DFT results

According to MACE-MPA-0 (machine-learned potential), Ti4Mo4C3N [I4mm] has a shear modulus (VRH average) of 117.0 GPa, a polycrystalline Young's modulus (Hill) of 300.2 GPa, an elastic stiffness c11 of 423.9 GPa, an elastic stiffness c12 of 148.7 GPa, an elastic stiffness c13 of 153.6 GPa and an elastic stiffness c33 of 328.9 GPa. According to PET-MAD-S 1.6 (machine-learned potential), In4GeP2S [I-42m] has a shear modulus (VRH average) of 23.23 GPa, a polycrystalline Young's modulus (Hill) of 61.40 GPa, an elastic stiffness c11 of 73.80 GPa, an elastic stiffness c12 of 49.40 GPa, an elastic stiffness c13 of 47.00 GPa and an elastic stiffness c33 of 82.58 GPa. At the PET-OMAD-S (machine-learned potential) level, WAlS4 [P21/c] shows a shear modulus (VRH average) of 50.07 GPa, a polycrystalline Young's modulus (Hill) of 111.8 GPa, a highest Γ-point phonon frequency of the simulation cell of 445.1 cm⁻¹, a ν (Hill average) of 0.117, a polycrystalline longitudinal sound velocity of 4.666 km s⁻¹ and a transverse elastic wave velocity in the polycrystal of 3.074 km s⁻¹. According to PET-OMat-S (machine-learned potential), HfTiCSb [P-6m2] has a shear modulus (VRH average) of 66.50 GPa, a polycrystalline Young's modulus (Hill) of 171.4 GPa, an elastic stiffness c11 of 207.7 GPa, an elastic stiffness c12 of 94.83 GPa, an elastic stiffness c13 of 97.80 GPa and an elastic stiffness c33 of 219.7 GPa. At the PET-OMAD-S (machine-learned potential) level, Hf4CN3 [Cmmm] shows a shear modulus (VRH average) of 167.1 GPa, a polycrystalline Young's modulus (Hill) of 412.3 GPa, a ν (Hill average) of 0.234, a polycrystalline longitudinal sound velocity of 5.910 km s⁻¹, a transverse elastic wave velocity in the polycrystal of 3.484 km s⁻¹ and a Debye temperature (elastic) of 508.1 K. According to DFT-PBEsol, RbAgSe [P6_3/mmc] has a shear modulus (VRH average) of 17.46 GPa, a polycrystalline Young's modulus (Hill) of 44.32 GPa, an elastic stiffness c11 of 80.99 GPa, an elastic stiffness c12 of 39.60 GPa, an elastic stiffness c13 of 13.19 GPa and an elastic stiffness c33 of 34.06 GPa. At the SevenNet-l3i5 (machine-learned potential) level, W4Nb7Mo [I4/mmm] shows a shear modulus (VRH average) of 41.78 GPa, a polycrystalline Young's modulus (Hill) of 118.0 GPa, an elastic stiffness c11 of 286.7 GPa, an elastic stiffness c12 of 204.8 GPa, an elastic stiffness c13 of 190.9 GPa and an elastic stiffness c33 of 278.0 GPa. According to PET-OMat-S (machine-learned potential), Sc2In2Al3N7 [R3m] has a shear modulus (VRH average) of 124.5 GPa, a polycrystalline Young's modulus (Hill) of 308.6 GPa, an elastic stiffness c11 of 384.3 GPa, an elastic stiffness c12 of 126.4 GPa, an elastic stiffness c13 of 76.74 GPa and an elastic stiffness c33 of 445.6 GPa.